Computed values

compound & case & theory & remark & H dissociation energy to an interstitial site 6.6 Å into Si₀.₇₅Ge₀.₂₅, E_F at E_V of Si₀.₇₅Ge₀.₂₅ (positive if bound) [eV] & binding energy (positive if bound) relative to interstitial H 6.6 Å into the Si₀.₇₅Ge₀.₂₅, Fermi level at mid-gap of Si₀.₇₅Ge₀.₂₅ [eV] & energy gained by moving H from an interstitial site 6.6 Å into Si₀.₇₅Ge₀.₂₅ to the bound site, E_F at the conduction-band edge of Si₀.₇₅Ge₀.₂₅ [eV] \\
\hline
P substituting for Si, plus added H, near the interface of the HfO₂/SiO₂ stack on Si₀.₇₅Ge₀.₂₅(001) strained to Si & 2.1 Å into the Si₀.₇₅Ge₀.₂₅ from interface 1, its upper (001) face against SiO₂ & HSE06 & one site in one model; includes a wider rearrangement of the stack; not checked against measurements & 1.27 & 2.19 & 1.90 \\